CuAlO$_{2}$–CuGaO$_{2}$ alloy (50% CuGaO$_{2}$) doped with Mg to 10^19.9 cm⁻³, grown at 700 °C, anion share 0.9, copper share 1 and a hydrogen partial pressure of 10^−2 bar, with a post-growth anneal at 600 °C
functional: r2SCAN
remark: hydrogen from H2 or its compound with the anion, whichever gives it the lower chemical potential; in holes, at the solubility limit
base-10 logarithm of the doping limit per cm³: 20.70

CaYNi$_{4}$ in F$\bar{4}$3m, #216
functional: DFT (PBE)
D$_{calc}$: 6.51 g/cm3
energy relative to the most stable decomposition products: 7 meV/atom
cohesion energy: 4.50 eV/atom
DOS(E$_{F}$): 1.12 per eV per atom

cubic calcium metasilicate perovskite
functional: DFT (r2SCAN)
theoretical minimum direct energy gap: 5.97 eV

CsSiHSe in C2/m, #12
functional: r2SCAN+rVV10
V/N: 26.1 Å3/atom